Within HISS, missing O atom with 2 F atoms added, near the boundary of amorphous Al2O3 on amorphous InGaZnO4 (6.6 Å into the amorphous InGaZnO4 from interface 2) (remark: one site in one model; shallow levels aren't counted) is found to have a stable charge state q for any E_F in the a-InGaZnO4 gap of 0.00 e.

Within r2SCAN, an O atom (bonded to 2 In and 2 Zn; 3.24 Å from the defect) at an O vacancy (charge +2; the missing O was bonded to 2 In and 2 Zn; nearest metals Zn at 2.5 Å, Zn at 2.5 Å, In at 2.5 Å, In at 3.0 Å and Zn at 3.1 Å) in amorphous 2:1:3 indium-gallium-zinc oxide (remark: not checked against measurements; a learned potential made the glass; without the cell's charged background, about 0.2 eV higher per unit of positive charge; with the core hole its sign may differ) is found to have an O 1s binding energy shift in the initial-state approximation, relative to the O mean in the pristine film of 0.27 eV and an initial-state O 1s core-level binding energy shift relative to the same atom in the defect-free structure of 0.19 eV.

The V_Al–N complex in Ru2Al3 in I4/mmm, No. 139 (the lowest of the inequivalent Al sites) was studied in r2SCAN (remark: not checked against measurements), where its log₁₀ c_v for 50% N trapping at 100 °C (c_v in vacancies per host atom) equals -10.0, its log₁₀ c_v for 50% N trapping at 400 °C (c_v in vacancies per host atom) equals -5.8 and its log₁₀ c_v for 50% N trapping at 800 °C (c_v in vacancies per host atom) equals -3.9.

a free pair of neutral palladium and antimony atoms (lowest electronic state found, relative to the separate atoms) was studied in scalar-relativistic PBE0 (remark: not checked against measurements), where its interaction energy at a separation of 1.4 Å equals 44.09 eV, its interaction energy at a separation of 1.5 Å equals 27.43 eV, its interaction energy at a separation of 1.6 Å equals 16.68 eV, its interaction energy at a separation of 1.8 Å equals 5.175 eV, its interaction energy at a separation of 2 Å equals 0.504 eV and its interaction energy at a separation of 2.2 Å equals -1.222 eV.

Within harmonic transition-state theory on rev-vdW-DF2, the reaction WOCl4* + AlH2* → WOCl3* + AlH2Cl* on W(110) (remark: this method missed its lab check on barriers; close to its periodic image, so may depend on the cell's size; the barrier may be far too high, as the path may not begin at the reactant's lowest pose; only an estimate, as no saddle converged) is found to have a log10 k_fwd (s⁻¹ per site, unit coverages) at 200 °C of 6.4, a log10 k_fwd (s⁻¹ per site, unit coverages) at 300 °C of 7.7, a log10 k_fwd (s⁻¹ per site, unit coverages) at 400 °C of 8.5 and a log10 of the backward rate constant in site⁻¹ s⁻¹ at 300 °C and unit coverages of -3.3.

Within HSE06 ΔSCF on r²SCAN geometries, the point defect P_{Ga} in zinc blende GaAs in F-43m, No. 216 (charge 0, atom: As with 1 P at 2.35 Å and 3 Ga at 2.48 to 2.50 Å, 2.4 Å from the defect) (remark: such values missed their lab check; metastable, as the same atoms form a lower defect; one k-point can split like atoms by about 0.3 eV) is found to have an As 3d core-level binding energy shift from the defect-free crystal of 0.39 eV.

The etch step (*Si)GeH(OH)2 + HF(g) + H2O(g) → *SiH + GeHF(OH)2(g) + H2O(g) (HF breaking the last Ge-Si back bond, with H2O as the proton's relay) on H-covered Si(111) with one adatom bound to each topmost Si (1.15 nm² cell) was studied in r²SCAN+rVV10 (remark: its k-points omit Γ, so the gap may be too wide), where its slab HOMO energy vs. vacuum before the reaction step equals -5.11 eV, its lowest unoccupied orbital energy of the initial slab on the absolute vacuum scale equals -3.68 eV, its vacuum-aligned highest occupied level of the product slab, free of gaseous products equals -5.05 eV and its E_LUMO of the reacted slab (E_vac = 0, any gas product removed) equals -3.62 eV.

A freestanding (100) thin film (t = 0.66 nm) of CoSi in P2_13, No. 198 (12 atomic layers, both faces Co/Si-terminated and cut 0.87 Å above the next Co/Si layer) was studied in RPBE on rescaled r²SCAN geometries (remark: functionals differ widely on its moments), where its density of states at the Fermi level equals 0.490 states/(eV atom).